Calculated properties

We ran MS2 on Cs2Te5 in C2/m and found that its hole effective mass (harmonic mean over directions) is 0.452 m0. We ran PBEsol on VTaCaO6 in Cm (remark: doubtful) and found that its hole effective mass (harmonic mean over directions) is 2.039 m0. We ran PBEsol+U on HfZn6O8 in Fm-3m and found that its hole effective mass (harmonic mean over directions) is 0.882 m0, its arithmetic mean of the Voigt and Reuss shear moduli is 61.29 GPa, its isotropic Young's modulus in the Voigt–Reuss–Hill (VRH) scheme is 161.9 GPa, its C11 is 209.6 GPa and its C12 is 121.1 GPa. When GaBPSb in I212121 is calculated with HLE17, the hole effective mass (harmonic mean over directions) is 0.197 m0. We ran r2SCAN on Cd2MgSeTe2 in C2 and found that its hole effective mass (harmonic mean over directions) is 0.439 m0. We ran mTASK on MgTiRhTl in F-43m (remark: doubtful) and found that its hole effective mass (harmonic mean over directions) is 0.727 m0. We ran rVV10 on PtClBr3 in Cc and found that its hole effective mass (harmonic mean over directions) is 1.632 m0. When PdMgO3 in R-3 is calculated with r2SCAN (remark: doubtful), the hole effective mass (harmonic mean over directions) is 3.044 m0.